| formula | symmetry | case | theory | remark | result |
|---|---|---|---|---|---|
| PbHg₃Te₄ | P4̄3m | - | DFT-r2SCAN | - | shear modulus (Hill average) 3.23 GPa; Young's modulus (Hill average) 9.41 GPa; elastic constant C11 41.72 GPa; elastic constant C12 31.83 GPa; elastic constant C44 2.42 GPa; Poisson's ratio (Hill average) 0.455 |
| CuRh₂Se₄ | Fd3̄m | - | DFT-PBEsol | - | formation energy -0.40 eV per atom |
| C2H8CaN2O4Te2 | P21/c | at 8 GPa | DFT-HSE06 | - | mean electron effective mass 1.50 electron masses |
| CoAl₈ | I4/mmm | - | DFT (LDA) | - | density of states within about 0.2 eV of the Fermi level 0.540 states/eV per atom |
| TiVNi₂Si₄ | P4/mmm | P4/mmm order with 33% unlike pairs | DFT-r2SCAN | - | calculated band gap 0.00 eV |
| Fe₇Ni | Pmmm | - | MACE-MPA-0 (machine-learned potential) | without LO-TO splitting | highest zone-center phonon frequency 260 cm⁻¹ |
| Mn₃Cr₃Ge₂ | R32 | - | DFT-r2SCAN | - | density 8.452 g/cm³; mean distance to the nearest neighbour 2.315 Å; lattice constant a 6.374 Å; lattice constant c 7.808 Å; mean distance from the Mn site to its 14 nearest neighbours 2.620 Å |
| ZnRhTe | F4̄3m | +1.2% biaxial strain in the (110) plane | vdW-DF2 | - | mean Fermi velocity 5.016 10⁵ m/s; energy relative to the unstrained cell 1.070 meV/atom; mean in-plane stress, positive in tension 0.615 GPa |